Relaxed structures from a DFT study of F2 adsorbed on Si(111), with one CH3 on each top Si atom

They can include metastable forms and reference structures, such as a clean host or a free molecule. Learned potentials proposed many of the starting structures, and made any amorphous part.

A slab (C9F2H36Si54), relaxed in r2SCAN+rVV10 with the first 27 atoms held:
101
Lattice="11.531 0 0 -5.7655 9.9862 0 0 0 28" pbc="T T F"
H 1.919 1.111 5
H 5.762 1.111 5
H 9.606 1.111 5
H -0.003 4.44 5
H 3.841 4.44 5
H 7.684 4.44 5
H -1.925 7.769 5
H 1.919 7.769 5
H 5.762 7.769 5
Si 1.922 1.11 6.495
Si 5.766 1.11 6.495
Si 9.609 1.11 6.495
Si 0 4.438 6.495
Si 3.844 4.438 6.495
Si 7.687 4.438 6.495
Si -1.922 7.767 6.495
Si 1.922 7.767 6.495
Si 5.766 7.767 6.495
Si 0 0 7.28
Si 3.844 0 7.28
Si 7.687 0 7.28
Si -1.922 3.329 7.28
Si 1.922 3.329 7.28
Si 5.766 3.329 7.28
Si -3.844 6.657 7.28
Si 0 6.657 7.28
Si 3.844 6.657 7.28
Si 0 0.001 9.63
Si 7.686 -0.001 9.63
Si -1.923 3.33 9.63
Si 1.918 3.328 9.627
Si 5.768 3.327 9.626
Si -3.84 6.661 9.629
Si -0.004 6.659 9.63
Si 3.842 6.661 9.627
Si -1.922 9.982 9.63
Si -0.002 2.22 10.417
Si 3.843 2.219 10.402
Si 7.689 2.218 10.416
Si -1.923 5.547 10.423
Si 1.922 5.547 10.407
Si 5.766 5.549 10.399
Si -3.845 8.879 10.424
Si 0.001 8.876 10.423
Si 3.844 8.879 10.415
Si 5.782 5.559 12.746
Si -0.001 2.222 12.767
Si 3.845 2.2 12.75
Si 7.687 2.218 12.765
Si -1.923 5.547 12.775
Si 1.904 5.554 12.757
Si -3.843 8.882 12.778
Si 0.001 8.873 12.776
Si 3.842 8.877 12.765
Si 3.848 4.437 13.468
Si 1.919 1.117 13.565
Si 5.767 1.109 13.558
Si 9.61 1.109 13.556
Si -0.001 4.437 13.567
Si 7.685 4.434 13.558
Si -1.923 7.766 13.567
Si 1.926 7.766 13.564
Si 5.763 7.768 13.556
F 3.868 4.433 15.108
C 5.723 1.149 15.458
C 9.61 1.11 15.461
C 1.936 1.154 15.468
C 7.642 4.434 15.462
C 0.043 4.458 15.464
C 1.947 7.733 15.467
C 5.74 7.705 15.456
C -1.925 7.767 15.472
H 4.724 0.909 15.823
H 2.372 2.088 15.831
H 5.978 2.144 15.827
H 0.776 3.747 15.847
H 6.612 4.354 15.818
H 0.337 5.441 15.835
H 2.494 6.859 15.827
H 6.439 6.953 15.825
H 4.745 7.435 15.813
H 2.522 0.326 15.87
H 10.222 0.295 15.851
H 6.423 0.429 15.889
H 8.598 0.987 15.851
H 0.924 1.076 15.868
H 10.011 2.047 15.851
H 8.208 3.594 15.867
H -0.933 4.214 15.886
H 8.072 5.353 15.865
H -1.336 6.937 15.865
H -2.941 7.673 15.86
H 0.934 7.677 15.871
H 2.422 8.629 15.87
H -1.501 8.694 15.863
H 6.016 8.667 15.893
H 4.288 5.195 17.347
F 2.316 5.107 17.779
C 3.602 5.496 18.139
H 3.616 6.581 18.261
H 3.862 5.009 19.08

A slab (C9F2H36Si54), relaxed in r2SCAN+rVV10 with the first 27 atoms held:
101
Lattice="11.531 0 0 -5.7655 9.9862 0 0 0 28" pbc="T T F"
H 1.919 1.111 5
H 5.762 1.111 5
H 9.606 1.111 5
H -0.003 4.44 5
H 3.841 4.44 5
H 7.684 4.44 5
H -1.925 7.769 5
H 1.919 7.769 5
H 5.762 7.769 5
Si 1.922 1.11 6.495
Si 5.766 1.11 6.495
Si 9.609 1.11 6.495
Si 0 4.438 6.495
Si 3.844 4.438 6.495
Si 7.687 4.438 6.495
Si -1.922 7.767 6.495
Si 1.922 7.767 6.495
Si 5.766 7.767 6.495
Si 0 0 7.28
Si 3.844 0 7.28
Si 7.687 0 7.28
Si -1.922 3.329 7.28
Si 1.922 3.329 7.28
Si 5.766 3.329 7.28
Si -3.844 6.657 7.28
Si 0 6.657 7.28
Si 3.844 6.657 7.28
Si 0 0.001 9.63
Si -1.923 3.33 9.63
Si 1.918 3.327 9.627
Si 5.768 3.327 9.626
Si -3.84 6.662 9.629
Si -0.004 6.659 9.63
Si 3.842 6.661 9.626
Si -1.922 9.982 9.63
Si 1.921 9.985 9.63
Si -0.002 2.219 10.417
Si 3.843 2.219 10.403
Si 7.689 2.218 10.415
Si -1.923 5.548 10.422
Si 1.922 5.547 10.406
Si 5.767 5.549 10.396
Si -3.845 8.879 10.425
Si 0.002 8.876 10.424
Si 3.844 8.878 10.417
Si 5.784 5.561 12.742
Si -0.001 2.221 12.767
Si 3.845 2.2 12.752
Si 7.688 2.217 12.764
Si -1.924 5.547 12.775
Si 1.903 5.552 12.756
Si -3.844 8.883 12.78
Si 0.002 8.871 12.778
Si 3.842 8.875 12.767
Si 3.85 4.44 13.465
Si 1.919 1.118 13.567
Si 5.768 1.108 13.556
Si 9.61 1.108 13.557
Si -0.003 4.436 13.566
Si 7.684 4.434 13.557
Si -1.923 7.767 13.567
Si 1.927 7.762 13.566
Si 5.764 7.767 13.557
F 3.876 4.445 15.104
C 9.608 1.11 15.462
C 1.935 1.159 15.469
C 5.729 1.153 15.456
C 7.637 4.434 15.462
C 0.033 4.458 15.463
C 1.946 7.725 15.471
C 5.745 7.695 15.457
C -1.924 7.772 15.473
H 4.725 0.938 15.824
H 2.339 2.106 15.833
H 6.011 2.144 15.818
H 6.605 4.364 15.815
H 0.327 5.441 15.832
H 2.5 6.855 15.832
H 6.462 6.958 15.819
H 4.758 7.401 15.817
H 2.543 0.348 15.874
H 10.218 0.294 15.853
H 6.413 0.42 15.889
H 8.596 0.988 15.851
H 0.925 1.051 15.87
H 10.01 2.046 15.853
H 8.196 3.589 15.868
H 0.758 3.744 15.853
H -0.948 4.221 15.879
H 8.073 5.35 15.865
H -1.338 6.94 15.867
H -2.939 7.685 15.863
H 0.932 7.666 15.87
H 2.416 8.623 15.876
H -1.495 8.698 15.859
H 6.002 8.661 15.897
H 4.243 3.122 17.499
F 2.456 4.043 17.725
H 4.291 4.893 17.702
C 3.811 3.971 18.03
H 3.916 3.844 19.108

A slab (C9F2H36Si54), relaxed in r2SCAN+rVV10 with the first 27 atoms held:
101
Lattice="11.531 0 0 -5.7655 9.9862 0 0 0 28" pbc="T T F"
H 1.919 1.111 5
H 5.762 1.111 5
H 9.606 1.111 5
H -0.003 4.44 5
H 3.841 4.44 5
H 7.684 4.44 5
H -1.925 7.769 5
H 1.919 7.769 5
H 5.762 7.769 5
Si 1.922 1.11 6.495
Si 5.766 1.11 6.495
Si 9.609 1.11 6.495
Si 0 4.438 6.495
Si 3.844 4.438 6.495
Si 7.687 4.438 6.495
Si -1.922 7.767 6.495
Si 1.922 7.767 6.495
Si 5.766 7.767 6.495
Si 0 0 7.28
Si 3.844 0 7.28
Si 7.687 0 7.28
Si -1.922 3.329 7.28
Si 1.922 3.329 7.28
Si 5.766 3.329 7.28
Si -3.844 6.657 7.28
Si 0 6.657 7.28
Si 3.844 6.657 7.28
Si 0.005 0.005 9.619
Si 1.926 3.324 9.626
Si 5.769 3.325 9.628
Si 9.609 3.327 9.628
Si -3.839 6.656 9.627
Si 0.005 6.656 9.63
Si 3.847 6.652 9.626
Si -1.909 9.98 9.629
Si 1.921 9.981 9.629
Si -0.006 2.225 10.428
Si 3.842 2.217 10.427
Si 7.682 2.217 10.432
Si -1.924 5.55 10.429
Si 1.918 5.544 10.427
Si 5.765 5.549 10.426
Si -3.848 8.884 10.411
Si 3.847 8.881 10.408
Si 0 8.874 10.453
Si -3.831 8.875 12.746
Si 3.856 8.87 12.742
Si 0.007 2.225 12.773
Si 3.861 2.206 12.772
Si 7.688 2.208 12.779
Si 1.932 5.54 12.769
Si 5.777 5.543 12.771
Si -1.909 5.55 12.773
Si 0.015 8.859 12.807
Si 1.916 1.113 13.573
Si 5.76 1.102 13.622
Si 9.605 1.104 13.575
Si 3.843 4.436 13.58
Si 7.69 4.44 13.583
Si -0.006 4.452 13.607
Si -1.943 7.774 13.599
Si 1.945 7.762 13.589
Si 5.768 7.778 13.566
C 2.107 7.701 15.447
C 1.907 1.131 15.467
C 5.73 1.128 15.51
C 9.595 1.067 15.469
C -0.042 4.417 15.49
C 3.867 4.435 15.477
C 7.692 4.43 15.479
C -2.064 7.795 15.463
C 5.788 7.79 15.462
H 2.864 6.963 15.715
H 10.221 0.258 15.847
H 2.291 2.08 15.844
H -1.04 4.144 15.837
H -3.091 7.611 15.779
H 6.268 8.694 15.84
H 2.527 0.333 15.877
H 8.585 0.907 15.852
H 0.894 1.009 15.855
H 4.709 1.261 15.871
H 6.331 1.948 15.908
H 9.973 2.003 15.884
H 4.418 3.575 15.859
H 8.266 3.584 15.861
H 0.658 3.677 15.882
H 6.678 4.346 15.872
H 2.856 4.406 15.888
H 4.347 5.336 15.86
H 8.142 5.341 15.878
H 6.345 6.937 15.851
H 4.778 7.749 15.869
H 2.406 8.666 15.858
H -1.739 8.753 15.872
H 6.08 0.183 15.958
H 0.186 5.389 15.95
H -1.401 7.078 15.955
H 1.182 7.43 15.964
F 0.055 8.77 17.226
F -0.001 6.805 17.335

A slab (C9F2H36Si54), relaxed in r2SCAN+rVV10 with the first 27 atoms held:
101
Lattice="11.531 0 0 -5.7655 9.9862 0 0 0 28" pbc="T T F"
H 1.919 1.111 5
H 5.762 1.111 5
H 9.606 1.111 5
H -0.003 4.44 5
H 3.841 4.44 5
H 7.684 4.44 5
H -1.925 7.769 5
H 1.919 7.769 5
H 5.762 7.769 5
Si 1.922 1.11 6.495
Si 5.766 1.11 6.495
Si 9.609 1.11 6.495
Si 0 4.438 6.495
Si 3.844 4.438 6.495
Si 7.687 4.438 6.495
Si -1.922 7.767 6.495
Si 1.922 7.767 6.495
Si 5.766 7.767 6.495
Si 0 0 7.28
Si 3.844 0 7.28
Si 7.687 0 7.28
Si -1.922 3.329 7.28
Si 1.922 3.329 7.28
Si 5.766 3.329 7.28
Si -3.844 6.657 7.28
Si 0 6.657 7.28
Si 3.844 6.657 7.28
Si 0 0.001 9.63
Si -1.922 3.33 9.63
Si 1.918 3.327 9.627
Si 5.768 3.327 9.626
Si -3.84 6.662 9.629
Si -0.004 6.659 9.63
Si 3.842 6.661 9.626
Si -1.922 9.982 9.63
Si 1.921 9.985 9.63
Si -0.002 2.219 10.418
Si 3.843 2.219 10.402
Si 7.689 2.218 10.415
Si -1.923 5.547 10.423
Si 1.922 5.547 10.405
Si 5.767 5.549 10.396
Si -3.845 8.879 10.425
Si 0.002 8.876 10.424
Si 3.844 8.878 10.417
Si 5.784 5.56 12.742
Si -0.001 2.221 12.768
Si 3.845 2.2 12.751
Si 7.688 2.217 12.764
Si -1.924 5.547 12.776
Si 1.903 5.552 12.755
Si -3.843 8.883 12.779
Si 0.002 8.871 12.778
Si 3.842 8.875 12.767
Si 3.85 4.44 13.464
Si 1.919 1.118 13.567
Si 5.768 1.108 13.555
Si 9.61 1.108 13.557
Si -0.002 4.436 13.567
Si 7.684 4.434 13.557
Si -1.923 7.766 13.567
Si 1.927 7.762 13.566
Si 5.764 7.766 13.557
F 3.875 4.445 15.103
C 9.607 1.109 15.462
C 1.935 1.156 15.469
C 5.73 1.153 15.456
C 7.637 4.434 15.462
C 0.037 4.458 15.463
C 1.947 7.724 15.47
C 5.745 7.695 15.457
C -1.924 7.772 15.473
H 4.725 0.941 15.824
H 2.342 2.102 15.836
H 6.014 2.143 15.817
H 6.605 4.364 15.815
H 0.328 5.443 15.831
H 2.5 6.854 15.831
H 6.462 6.957 15.819
H 4.758 7.4 15.816
H 2.54 0.342 15.873
H 10.218 0.294 15.853
H 6.412 0.418 15.889
H 8.595 0.986 15.85
H 0.925 1.052 15.869
H 10.008 2.046 15.853
H 8.195 3.589 15.868
H 0.767 3.747 15.852
H -0.942 4.216 15.882
H 8.073 5.35 15.865
H -1.338 6.94 15.867
H -2.939 7.685 15.863
H 0.933 7.666 15.87
H 2.417 8.622 15.876
H -1.495 8.698 15.859
H 6.001 8.661 15.897
H 4.315 3.174 17.523
F 2.481 4.002 17.733
H 4.267 4.95 17.677
C 3.839 4.013 18.033
H 3.955 3.921 19.113

A slab (C9F2H36Si54), relaxed in r2SCAN+rVV10 with the first 27 atoms held:
101
Lattice="11.531 0 0 -5.7655 9.9862 0 0 0 28" pbc="T T F"
H 1.919 1.111 5
H 5.762 1.111 5
H 9.606 1.111 5
H -0.003 4.44 5
H 3.841 4.44 5
H 7.684 4.44 5
H -1.925 7.769 5
H 1.919 7.769 5
H 5.762 7.769 5
Si 1.922 1.11 6.495
Si 5.766 1.11 6.495
Si 9.609 1.11 6.495
Si 0 4.438 6.495
Si 3.844 4.438 6.495
Si 7.687 4.438 6.495
Si -1.922 7.767 6.495
Si 1.922 7.767 6.495
Si 5.766 7.767 6.495
Si 0 0 7.28
Si 3.844 0 7.28
Si 7.687 0 7.28
Si -1.922 3.329 7.28
Si 1.922 3.329 7.28
Si 5.766 3.329 7.28
Si -3.844 6.657 7.28
Si 0 6.657 7.28
Si 3.844 6.657 7.28
Si 0 0.001 9.629
Si -1.923 3.33 9.63
Si 1.919 3.328 9.627
Si 5.768 3.328 9.627
Si -3.841 6.66 9.63
Si -0.005 6.66 9.63
Si 3.843 6.661 9.626
Si -1.922 9.982 9.63
Si 1.92 9.985 9.629
Si -0.002 2.219 10.416
Si 3.844 2.22 10.403
Si 7.688 2.217 10.415
Si -1.922 5.546 10.422
Si 1.923 5.548 10.403
Si 5.765 5.548 10.405
Si -3.844 8.878 10.422
Si 0.001 8.876 10.424
Si 3.843 8.879 10.414
Si -0.001 2.219 12.766
Si 3.845 2.2 12.752
Si 7.688 2.218 12.764
Si -1.924 5.548 12.775
Si 1.905 5.556 12.752
Si 5.782 5.56 12.754
Si -3.843 8.879 12.775
Si 0 8.873 12.778
Si 3.844 8.877 12.763
Si 3.845 4.438 13.472
Si 1.92 1.113 13.562
Si 5.768 1.109 13.559
Si 9.61 1.109 13.556
Si 0 4.436 13.559
Si 7.688 4.433 13.559
Si -1.924 7.765 13.57
Si 1.928 7.767 13.561
Si 5.765 7.771 13.56
F 3.842 4.437 15.115
C 1.939 1.149 15.465
C 5.721 1.147 15.459
C 9.612 1.109 15.46
C 7.645 4.42 15.459
C 0.059 4.458 15.458
C 1.947 7.736 15.465
C 5.748 7.729 15.458
C -1.929 7.758 15.475
H 4.723 0.897 15.821
H 10.017 2.044 15.85
H 2.396 2.073 15.826
H 5.965 2.145 15.829
H 0.796 3.743 15.828
H 6.618 4.298 15.809
H 0.35 5.445 15.82
H 2.526 6.883 15.828
H 6.423 6.966 15.845
H 4.747 7.499 15.826
H 2.509 0.309 15.867
H 10.22 0.291 15.85
H 6.426 0.435 15.891
H 8.6 0.992 15.852
H 0.927 1.089 15.868
H 8.239 3.597 15.861
H -0.911 4.212 15.893
H 8.029 5.35 15.881
H -1.337 6.928 15.864
H -2.943 7.654 15.865
H 0.935 7.654 15.866
H 2.395 8.647 15.867
H -1.51 8.684 15.871
H 6.054 8.688 15.88
H 4.82 5.316 17.197
C 5.286 5.199 18.176
F 6.456 5.951 18.213
H 5.54 4.152 18.346
H 4.619 5.558 18.961
